formula, space group, case, theory, remark, result
GaN, -, "Pt at an interstitial site (Pt_i), energetically preferred configuration in each charge state", HSE06, not checked against measurements, transition level above the valence band top at a hydrostatic volume change of -1.5% (+2/+1) 0.756 eV; transition level above the valence band top at a hydrostatic volume change of +1.5% (+2/+1) 0.762 eV; transition level above the valence band top at -2% biaxial strain in the (001) plane (+2/+1) 0.788 eV; transition level above the valence band top at +2% biaxial strain in the (001) plane (+2/+1) 0.586 eV; transition level above the valence band top at -1% strain under uniaxial stress along [100] in the most favourable orientation (+2/+1) 0.700 eV; transition level above the valence band top at +1% strain under uniaxial stress along [100] in the most favourable orientation (+2/+1) 0.692 eV
alpha-Al2O3, -, "Mo at an interstitial site (Mo_i), energetically preferred configuration in each charge state", HSE06, the supercell may bias an open shell's anisotropy; not checked against measurements, transition level above the valence band top at a hydrostatic volume change of -1.5% (+1/0) 5.981 eV; transition level above the valence band top at a hydrostatic volume change of +1.5% (+1/0) 5.989 eV; transition level above the valence band top at -2% biaxial strain in the (001) plane (+1/0) 5.931 eV; transition level above the valence band top at +2% biaxial strain in the (001) plane (+1/0) 5.766 eV; transition level above the valence band top at -1% strain under uniaxial stress along [100] in the most favourable orientation (+1/0) 5.987 eV; transition level above the valence band top at +1% strain under uniaxial stress along [100] in the most favourable orientation (+1/0) 5.958 eV
AlN, -, "Ga–vacancy complex (Ga_Al–V_N), energetically preferred configuration in each charge state", HSE06, not checked against measurements, transition level above the valence band top at a hydrostatic volume change of -1.5% (+1/0) 4.077 eV; transition level above the valence band top at a hydrostatic volume change of +1.5% (+1/0) 4.072 eV; transition level above the valence band top at -2% biaxial strain in the (001) plane (+1/0) 4.194 eV; transition level above the valence band top at +2% biaxial strain in the (001) plane (+1/0) 3.822 eV; transition level above the valence band top at -1% strain under uniaxial stress along [100] in the most favourable orientation (+1/0) 4.086 eV; transition level above the valence band top at +1% strain under uniaxial stress along [100] in the most favourable orientation (+1/0) 4.013 eV
InGaZnO4, "P2/m, #10", "W–vacancy complex (W_In–V_Zn), cation-ordered structure, lowest-energy configuration for each charge state", HSE06, the supercell may bias an open shell's anisotropy; not checked against measurements, transition level above the valence band top at a hydrostatic volume change of -1.5% (+1/0) 2.769 eV; transition level above the valence band top at a hydrostatic volume change of +1.5% (+1/0) 2.793 eV; transition level above the valence band top at -2% biaxial strain in the (001) plane (+1/0) 2.995 eV; transition level above the valence band top at +2% biaxial strain in the (001) plane (+1/0) 2.585 eV; transition level above the valence band top at -1% strain under uniaxial stress along [100] (+1/0) 2.815 eV; transition level above the valence band top at +1% strain under uniaxial stress along [100] (+1/0) 2.746 eV
alpha-quartz SiO2, "P3221, #154", "C at an interstitial site (C_i), energetically preferred configuration in each charge state", HSE06, the supercell may bias an open shell's anisotropy; not checked against measurements, transition level above the valence band top at a hydrostatic volume change of -1.5% (0/-1) 5.704 eV; transition level above the valence band top at a hydrostatic volume change of +1.5% (0/-1) 5.788 eV; transition level above the valence band top at -2% biaxial strain in the (001) plane (0/-1) 5.685 eV; transition level above the valence band top at +2% biaxial strain in the (001) plane (0/-1) 5.810 eV; transition level above the valence band top at -1% strain under uniaxial stress along [100] in the most favourable orientation (0/-1) 5.720 eV; transition level above the valence band top at +1% strain under uniaxial stress along [100] in the most favourable orientation (0/-1) 5.746 eV
cubic Sc2O3, Ia-3, "F on O's site next to a vacancy of O, in its lowest form at each charge", HSE06, the supercell may bias an open shell's anisotropy; its two charges lie on unlike sites or axes; not checked against measurements, transition level above the valence band top at a hydrostatic volume change of -1.5% (+1/0) 5.100 eV; transition level above the valence band top at a hydrostatic volume change of +1.5% (+1/0) 5.050 eV; transition level above the valence band top at -2% biaxial strain in the (001) plane in the most favourable orientation (+1/0) 5.010 eV; transition level above the valence band top at +2% biaxial strain in the (001) plane in the most favourable orientation (+1/0) 4.916 eV; transition level above the valence band top at -1% strain under uniaxial stress along [110] in the most favourable orientation (+1/0) 5.051 eV; transition level above the valence band top at +1% strain under uniaxial stress along [110] in the most favourable orientation (+1/0) 5.047 eV
cubic diamond (C), -, "Ge–vacancy pair (Ge_C–V_C), energetically preferred configuration in each charge state", HSE06, -, transition level above the valence band top at a hydrostatic volume change of -1.5% (0/-1) 1.943 eV; transition level above the valence band top at a hydrostatic volume change of +1.5% (0/-1) 1.930 eV; transition level above the valence band top at -2% biaxial strain in the (001) plane in the most favourable orientation (0/-1) 1.727 eV; transition level above the valence band top at +2% biaxial strain in the (001) plane in the most favourable orientation (0/-1) 1.609 eV; transition level above the valence band top at -1% strain under uniaxial stress along [110] in the most favourable orientation (0/-1) 1.878 eV; transition level above the valence band top at +1% strain under uniaxial stress along [110] in the most favourable orientation (0/-1) 1.829 eV
β-Si3N4, "P63/m, #176", "Tc substituting for Si (Tc_Si), energetically preferred configuration in each charge state", HSE06, the supercell may bias an open shell's anisotropy; not checked against measurements, transition level above the valence band top at a hydrostatic volume change of -1.5% (0/-1) 3.125 eV; transition level above the valence band top at a hydrostatic volume change of +1.5% (0/-1) 3.085 eV; transition level above the valence band top at -2% biaxial strain in the (001) plane (0/-1) 3.146 eV; transition level above the valence band top at +2% biaxial strain in the (001) plane (0/-1) 3.087 eV; transition level above the valence band top at -1% strain under uniaxial stress along [100] in the most favourable orientation (0/-1) 3.114 eV; transition level above the valence band top at +1% strain under uniaxial stress along [100] in the most favourable orientation (0/-1) 3.072 eV
HfO2, "Pca21, #29", "Ti substituting for Hf (Ti_Hf), energetically preferred configuration in each charge state", HSE06, the supercell may bias an open shell's anisotropy; not checked against measurements, transition level above the valence band top at a hydrostatic volume change of -1.5% (0/-1) 3.779 eV; transition level above the valence band top at a hydrostatic volume change of +1.5% (0/-1) 3.674 eV; transition level above the valence band top at -2% biaxial strain in the (001) plane (0/-1) 3.805 eV; transition level above the valence band top at +2% biaxial strain in the (001) plane (0/-1) 3.724 eV; transition level above the valence band top at -1% strain under uniaxial stress along [100] (0/-1) 3.697 eV; transition level above the valence band top at +1% strain under uniaxial stress along [100] (0/-1) 3.741 eV
HfZrO4, "Pc, #7", "Al–C complex (Al_Hf–C_O), ordered phase of the alloy, minimum-energy defect configuration at each q", HSE06, the supercell may bias an open shell's anisotropy; not checked against measurements, transition level above the valence band top at a hydrostatic volume change of -1.5% (+3/0) 3.452 eV; transition level above the valence band top at a hydrostatic volume change of +1.5% (+3/0) 3.457 eV; transition level above the valence band top at -2% biaxial strain in the (001) plane (+3/0) 3.377 eV; transition level above the valence band top at -1% strain under uniaxial stress along [100] (+3/0) 3.414 eV; transition level above the valence band top at +1% strain under uniaxial stress along [100] (+3/0) 3.487 eV
bixbyite In2O3, "Ia-3, #206", "Al–N complex (Al_In–N_O), energetically preferred configuration in each charge state", HSE06, the supercell may bias an open shell's anisotropy; not checked against measurements, transition level above the valence band top at a hydrostatic volume change of -1.5% (+2/+1) 1.788 eV; transition level above the valence band top at -2% biaxial strain in the (001) plane in the most favourable orientation (+2/+1) 1.789 eV; transition level above the valence band top at -1% strain under uniaxial stress along [110] in the most favourable orientation (+2/+1) 1.865 eV; transition level above the valence band top at +1% strain under uniaxial stress along [110] in the most favourable orientation (+2/+1) 1.948 eV
MgO, -, "Na–vacancy complex (Na_Mg–V_O), energetically preferred configuration in each charge state", HSE06, the supercell may bias an open shell's anisotropy; not checked against measurements, transition level above the valence band top at a hydrostatic volume change of -1.5% (+1/0) 3.107 eV; transition level above the valence band top at a hydrostatic volume change of +1.5% (+1/0) 3.167 eV; transition level above the valence band top at -2% biaxial strain in the (001) plane in the most favourable orientation (+1/0) 3.039 eV; transition level above the valence band top at +2% biaxial strain in the (001) plane in the most favourable orientation (+1/0) 3.184 eV; transition level above the valence band top at -1% strain under uniaxial stress along [110] in the most favourable orientation (+1/0) 3.095 eV; transition level above the valence band top at +1% strain under uniaxial stress along [110] in the most favourable orientation (+1/0) 3.112 eV
m-ZrO2, -, "Ti substituting for Zr (Ti_Zr), energetically preferred configuration in each charge state", HSE06, the supercell may bias an open shell's anisotropy; not checked against measurements, transition level above the valence band top at a hydrostatic volume change of -1.5% (-1/-2) 5.259 eV; transition level above the valence band top at a hydrostatic volume change of +1.5% (-1/-2) 5.092 eV; transition level above the valence band top at -2% biaxial strain in the (001) plane (-1/-2) 5.434 eV; transition level above the valence band top at +2% biaxial strain in the (001) plane (-1/-2) 4.957 eV; transition level above the valence band top at -1% strain under uniaxial stress along [100] (-1/-2) 5.238 eV; transition level above the valence band top at +1% strain under uniaxial stress along [100] (-1/-2) 5.106 eV
4H-SiC, -, "Cd substituting for Si (Cd_Si), energetically preferred configuration in each charge state", HSE06, its two charges lie on unlike sites or axes; not checked against measurements, transition level above the valence band top at a hydrostatic volume change of -1.5% (-1/-2) 1.485 eV; transition level above the valence band top at a hydrostatic volume change of +1.5% (-1/-2) 1.448 eV; transition level above the valence band top at -2% biaxial strain in the (001) plane (-1/-2) 1.493 eV; transition level above the valence band top at +2% biaxial strain in the (001) plane (-1/-2) 1.287 eV; transition level above the valence band top at -1% strain under uniaxial stress along [100] in the most favourable orientation (-1/-2) 1.446 eV; transition level above the valence band top at +1% strain under uniaxial stress along [100] in the most favourable orientation (-1/-2) 1.448 eV
rutile SnO2, "P42/mnm, #136", "Al substituting for Sn (Al_Sn), energetically preferred configuration in each charge state", HSE06, the supercell may bias an open shell's anisotropy; not checked against measurements, transition level above the valence band top at a hydrostatic volume change of -1.5% (+1/0) 0.250 eV; transition level above the valence band top at a hydrostatic volume change of +1.5% (+1/0) 0.312 eV; transition level above the valence band top at -2% biaxial strain in the (001) plane (+1/0) 0.256 eV; transition level above the valence band top at +2% biaxial strain in the (001) plane (+1/0) 0.324 eV; transition level above the valence band top at -1% strain under uniaxial stress along [100] in the most favourable orientation (+1/0) 0.285 eV; transition level above the valence band top at +1% strain under uniaxial stress along [100] in the most favourable orientation (+1/0) 0.291 eV
GaAs, -, "P substituting for Ga (P_Ga), energetically preferred configuration in each charge state", HSE06, the same atoms are lower as another defect, transition level above the valence band top at a hydrostatic volume change of -1.5% (+1/0) 0.884 eV; transition level above the valence band top at a hydrostatic volume change of +1.5% (+1/0) 0.931 eV; transition level above the valence band top at -2% biaxial strain in the (001) plane in the most favourable orientation (+1/0) 0.790 eV; transition level above the valence band top at +2% biaxial strain in the (001) plane in the most favourable orientation (+1/0) 0.805 eV; transition level above the valence band top at -1% strain under uniaxial stress along [110] in the most favourable orientation (+1/0) 0.822 eV; transition level above the valence band top at +1% strain under uniaxial stress along [110] in the most favourable orientation (+1/0) 0.867 eV
zinc-blende SiGe, -, "P–P complex (P_Ge–P_Si), ordered phase of the alloy, minimum-energy defect configuration at each q", HSE06, not checked against measurements, transition level above the valence band top at a hydrostatic volume change of -1.5% (+1/0) 0.507 eV; transition level above the valence band top at a hydrostatic volume change of +1.5% (+1/0) 0.482 eV; transition level above the valence band top at -2% biaxial strain in the (001) plane in the most favourable orientation (+1/0) 0.397 eV; transition level above the valence band top at +2% biaxial strain in the (001) plane in the most favourable orientation (+1/0) 0.284 eV; transition level above the valence band top at -1% strain under uniaxial stress along [110] in the most favourable orientation (+1/0) 0.400 eV; transition level above the valence band top at +1% strain under uniaxial stress along [110] in the most favourable orientation (+1/0) 0.416 eV
HfSiO4, I41/amd, "Ti on Hf's site, in its lowest form at each charge", HSE06, the supercell may bias an open shell's anisotropy; not checked against measurements, transition level above the valence band top at a hydrostatic volume change of -1.5% (-1/-2) 6.525 eV; transition level above the valence band top at a hydrostatic volume change of +1.5% (-1/-2) 6.203 eV; transition level above the valence band top at -2% biaxial strain in the (001) plane (-1/-2) 6.584 eV; transition level above the valence band top at +2% biaxial strain in the (001) plane (-1/-2) 6.141 eV; transition level above the valence band top at -1% strain under uniaxial stress along [100] in the most favourable orientation (-1/-2) 6.400 eV; transition level above the valence band top at +1% strain under uniaxial stress along [100] in the most favourable orientation (-1/-2) 6.297 eV
Ge, -, "Zn at an interstitial site (Zn_i), energetically preferred configuration in each charge state", HSE06, -, transition level above the valence band top at a hydrostatic volume change of -1.5% (+2/+1) 0.059 eV; transition level above the valence band top at a hydrostatic volume change of +1.5% (+2/+1) 0.047 eV; transition level above the valence band top at +1% strain under uniaxial stress along [110] (+2/+1) 0.006 eV
beta-Ga2O3, -, "W substituting for Ga (W_Ga), energetically preferred configuration in each charge state", HSE06, the supercell may bias an open shell's anisotropy; not checked against measurements, transition level above the valence band top at a hydrostatic volume change of -1.5% (+3/+2) 1.927 eV; transition level above the valence band top at a hydrostatic volume change of +1.5% (+3/+2) 2.000 eV; transition level above the valence band top at -2% biaxial strain in the (001) plane (+3/+2) 1.957 eV; transition level above the valence band top at +2% biaxial strain in the (001) plane (+3/+2) 1.893 eV; transition level above the valence band top at -1% strain under uniaxial stress along [100] (+3/+2) 1.977 eV; transition level above the valence band top at +1% strain under uniaxial stress along [100] (+3/+2) 1.949 eV
diamond cubic Si, Fd-3m, "Sc on Si's site, in its lowest form at each charge", HSE06, -, transition level above the valence band top at a hydrostatic volume change of -1.5% (0/-1) 0.390 eV; transition level above the valence band top at a hydrostatic volume change of +1.5% (0/-1) 0.340 eV; transition level above the valence band top at -2% biaxial strain in the (001) plane in the most favourable orientation (0/-1) 0.347 eV; transition level above the valence band top at +2% biaxial strain in the (001) plane in the most favourable orientation (0/-1) 0.174 eV; transition level above the valence band top at -1% strain under uniaxial stress along [110] in the most favourable orientation (0/-1) 0.308 eV; transition level above the valence band top at +1% strain under uniaxial stress along [110] in the most favourable orientation (0/-1) 0.317 eV
cubic Y2O3, -, "native O interstitial (O_i), energetically preferred configuration in each charge state", HSE06, not checked against measurements, transition level above the valence band top at a hydrostatic volume change of -1.5% (0/-2) 2.078 eV; transition level above the valence band top at a hydrostatic volume change of +1.5% (0/-2) 2.030 eV; transition level above the valence band top at -2% biaxial strain in the (001) plane in the most favourable orientation (0/-2) 2.095 eV; transition level above the valence band top at +2% biaxial strain in the (001) plane in the most favourable orientation (0/-2) 2.007 eV; transition level above the valence band top at -1% strain under uniaxial stress along [110] in the most favourable orientation (0/-2) 2.069 eV; transition level above the valence band top at +1% strain under uniaxial stress along [110] in the most favourable orientation (0/-2) 2.057 eV
rutile GeO2, "P42/mnm, #136", "Ru substituting for Ge (Ru_Ge), energetically preferred configuration in each charge state", HSE06, the supercell may bias an open shell's anisotropy; not checked against measurements, transition level above the valence band top at a hydrostatic volume change of -1.5% (+1/0) 0.873 eV; transition level above the valence band top at a hydrostatic volume change of +1.5% (+1/0) 0.893 eV; transition level above the valence band top at -2% biaxial strain in the (001) plane (+1/0) 0.827 eV; transition level above the valence band top at +2% biaxial strain in the (001) plane (+1/0) 0.987 eV; transition level above the valence band top at -1% strain under uniaxial stress along [100] (+1/0) 0.879 eV; transition level above the valence band top at +1% strain under uniaxial stress along [100] (+1/0) 0.900 eV
sinoite (Si2N2O), -, "O vacancy (V_O), energetically preferred configuration in each charge state", HSE06, the supercell may bias an open shell's anisotropy; not checked against measurements, transition level above the valence band top at a hydrostatic volume change of -1.5% (0/-1) 5.776 eV; transition level above the valence band top at a hydrostatic volume change of +1.5% (0/-1) 5.679 eV; transition level above the valence band top at -2% biaxial strain in the (001) plane (0/-1) 5.889 eV; transition level above the valence band top at -1% strain under uniaxial stress along [100] (0/-1) 5.749 eV; transition level above the valence band top at +1% strain under uniaxial stress along [100] (0/-1) 5.685 eV